Computed values

r2SCAN+U run on rhombohedral TiTa3O6 (R-3), (11-20) surface, O termination above O (out of TaO2), TaO (out of TaO2) and TaO, from the bulk band edges finished: ionization energy = 5.15 eV
r2SCAN+rVV10 run on C9H6CoN6O2 (C2/m), (100) surface, ending in N over N finished: calculated Eg(surface) = 1.50 eV
HSE06 run on monoclinic zirconium(IV) oxide, C at the O position (C_O) (remark: C_O(+6) may not be converged) finished: spin magnetic moment in the +6 charge state = 0 μB
r2SCAN run on Ta1−xWx (x = 0.75) (Im-3m), random solid solution finished: ΔH_mix = -78.9 meV atom⁻¹, symmetric Margules parameter W = -0.421 eV per shared site, density = 18.62 g/cc, volume in excess of the Vegard's law prediction = -0.6 %
r2SCAN run on YPt2Sn (P63/mmc), (0001) surface, ending in half a plane of Pt over Sn and, on the other side, ending in half a plane of Pt over Y finished: mean specific surface energy = 1.38 J m-2, average isotropic surface stress (positive = tensile) = 1.2 N/m
r2SCAN with HSE06 band edges run on monoclinic Sr2Bi2O5 (P2_1/m), O vacancy (V_O), crystallographic site 4f, (x, y, z) = (0.17, 0.51, 0.41) (remark: further charges may be stable) finished: E(+/2+) - E_VBM = 1.48 eV, E_CBM - E(+/2+) = 1.73 eV, E(0/+) - E_VBM = 1.90 eV, E_CBM - E(0/+) = 1.32 eV
HSE06 run on tetragonal ZnGa2S4 (zinc gallium sulfide) (P-42m), Si at the Ga position (Si_Ga) (remark: further charges may be stable) finished: E(0/+) - E_VBM = 3.13 eV, E_CBM - E(0/+) = 0.04 eV
HSE06 run on kesterite Cu2BeSnSe4, H interstitial (H_i) finished: E(-/+) - E_VBM = 0.97 eV, E_CBM - E(-/+) = 0.23 eV